{"compound": "NbRu3Si4", "space_group": "R3, #146", "system": "in the NbCo3Si4 lattice", "method": "PBEsol+DMFT", "largest long-lived d-shell local moment in the paramagnetic state [μB]": 0.089, "largest unscreened (instantaneous) d-shell local moment [μB]": 1.715, "quasiparticle mass renormalization": 1.095}
{"compound": "Y4Co4InGa", "space_group": "C2/m, #12", "method": "PBEsol+DMFT", "largest long-lived d-shell local moment in the paramagnetic state [μB]": 0.305, "largest unscreened (instantaneous) d-shell local moment [μB]": 1.477, "quasiparticle mass renormalization": 1.415}
{"compound": "ScIrFeGa", "space_group": "F-43m", "method": "PBEsol+DMFT", "largest long-lived d-shell local moment in the paramagnetic state [μB]": 1.302, "largest unscreened (instantaneous) d-shell local moment [μB]": 2.061, "quasiparticle mass renormalization": 2.141}
{"compound": "1T-NbTe2", "space_group": "P-3m1, #164", "system": "uniaxially strained by +0.75% along [11-20]", "method": "PBEsol+DMFT", "largest long-lived d-shell local moment in the paramagnetic state [μB]": 0.220, "largest unscreened (instantaneous) d-shell local moment [μB]": 1.773, "quasiparticle mass renormalization": 1.155}